InAuNi (011) surface in Imma, orthorhombic, no spin / DFT-r2SCAN / surface energy: 0.99 J/m2
cubic Laves phase lanthanum dialuminide (331) surface in Fd-3m, cubic / DFT-r2SCAN / surface energy: 1.11 J/m2
orthorhombic strontium tin oxide (120) surface in Pnma, orthorhombic / DFT-r2SCAN / surface energy: 1.51 J/m2
SrBi3 in Pm-3m, (110) surface / DFT-PBEsol / surface energy: 0.56 J/m2
CuZr2Si2 (31-1) surface in C2/m, monoclinic / DFT-r2SCAN / surface energy: 1.93 J/m2
TiScAs (001) surface in P4/nmm, tetragonal / DFT-PBEsol / surface energy: 1.26 J/m2
In2ZnAg2S5 (71-2) surface in Cm, monoclinic / DFT-r2SCAN / surface energy: 0.46 J/m2
Sr2Pd2In in C2/c, (101) surface / DFT-r2SCAN / surface energy: 0.73 J/m2
Ti3Zr4 (0001) surface in P63/m, hexagonal / DFT-r2SCAN / surface energy: 1.84 J/m2
AlAcCa (10-13) surface in P63/mmc, hexagonal / DFT-r2SCAN (remark: perhaps lowered by a distortion) / surface energy: 0.88 J/m2
ZnCuAgGeSe4 (110) surface in I-4, tetragonal / r²SCAN+rVV10 (remark: perhaps lowered by a distortion) / surface energy: 0.60 J/m2
InHgY (10-12) surface in P63mc, hexagonal / DFT-r2SCAN / surface energy: 1.02 J/m2